First-principles data

* Ta-Au compound TaAu (P4/nmm), uniaxial strain ε = +2.4% along [100]: AM05 electronic density of states near the Fermi level (within about 0.2 eV) 0.748 states/eV per atom, mean carrier speed at the Fermi energy 5.176 10⁵ m/s
* Ti-Cu compound Ti$_{3}$Cu (P4/mmm): HSE06 hybrid DFT electronic density of states near the Fermi level (within about 0.2 eV) 0.474 states/eV per atom, mean carrier speed at the Fermi energy 3.100 10⁵ m/s
* Ca-Zn compound Ca$_{3}$Zn (P-6m2): BEEF-vdW electronic density of states near the Fermi level (within about 0.2 eV) 1.206 states/eV per atom, Voigt–Reuss–Hill shear modulus 6.47 GPa, aggregate Young's modulus Y (VRH) 17.41 GPa, elastic constant C$_{11}$ 24.33 GPa, elastic constant C$_{12}$ 17.01 GPa, elastic constant C$_{13}$ 12.00 GPa
* Ag-Zn-Al compound Ag$_{2}$Zn$_{3}$Al$_{3}$ (R32): r2SCAN meta-GGA (remark: doubtful) electronic density of states near the Fermi level (within about 0.2 eV) 0.173 states/eV per atom
* Rh-Pd-Zn-Al compound RhPdZnAl (P4mm), uniaxial strain ε = +3% along [110]: GGA-PBEsol electronic density of states near the Fermi level (within about 0.2 eV) 0.291 states/eV per atom, mean carrier speed at the Fermi energy 6.175 10⁵ m/s, ΔE vs. the undeformed cell 8.488 meV/atom, uniaxial stress (+ tensile, − compressive) 6.708 GPa
* Ir-Pd-Ga compound Ir$_{2}$PdGa$_{3}$ (P4/mmm), +4.5% shear deformation between [100] and [001]: GGA-PBEsol electronic density of states near the Fermi level (within about 0.2 eV) 0.239 states/eV per atom, ΔE vs. the undeformed cell 4.471 meV/atom, shear stress 2.484 GPa
* V-Ta-Nb-Ir compound VTaNbIr (F-43m): r2SCAN meta-GGA electronic density of states near the Fermi level (within about 0.2 eV) 0.515 states/eV per atom
* Ir-Pd-Li compound Ir$_{2}$PdLi$_{3}$ (Cmmm), lattice fixed to that of Ir$_{2}$PdZn$_{3}$: r²SCAN+rVV10 electronic density of states near the Fermi level (within about 0.2 eV) 0.840 states/eV per atom
* cesium zinc fluoride (Cs$_{3}$ZnF$_{6}$) (P-1): vdW-DF-C09 electronic density of states near the Fermi level (within about 0.2 eV) 0.662 states/eV per atom
* Ba-Ga-Cd compound BaGa$_{3}$Cd (I4mm): HISS electronic density of states near the Fermi level (within about 0.2 eV) 0.308 states/eV per atom
* AgCa₂NSr (P4/mmm): DFT-LDA electronic density of states near the Fermi level (within about 0.2 eV) 0.574 states/eV per atom, direction-averaged Drude plasma frequency 3.238 eV, ħω_p,ab 3.242 eV, c-axis Drude plasma frequency 3.228 eV, directionally averaged resistivity–mean free path product 22.36 10⁻¹⁶ Ω m², bulk resistivity × MFP, basal plane 22.53 10⁻¹⁶ Ω m²
* Ta-W compound TaW$_{3}$ (Cmcm): WC electronic density of states near the Fermi level (within about 0.2 eV) 0.372 states/eV per atom
* MnHgS2 (Pmc21): GGA-PBEsol (remark: not the ground state) electronic density of states near the Fermi level (within about 0.2 eV) 0.053 states/eV per atom, spin polarisation near the Fermi level 16.19 %, maximum spin magnetic moment on a single atom 4.180 Bohr magnetons
* Nb2TiNi (P4mm): HSEsol electronic density of states near the Fermi level (within about 0.2 eV) 0.570 states/eV per atom
* Ti2WIn (P4/mmm), +2% uniaxial strain along [110]: HSE03+SOC electronic density of states near the Fermi level (within about 0.2 eV) 0.484 states/eV per atom, mean carrier speed at the Fermi energy 4.036 10⁵ m/s, ΔE vs. the undeformed cell 4.547 meV/atom, uniaxial stress (+ tensile, − compressive) 4.207 GPa
* ordered SrMgSi$_{0.5}$Ge$_{0.5}$ (P4mm): TM electronic density of states near the Fermi level (within about 0.2 eV) 0.094 states/eV per atom